Computed values

r2SCAN run on Cs2RbAg3Bi2 [R-3m], (0001) surface (remark: may be polar) finished: surface energy = 0.26 J m-2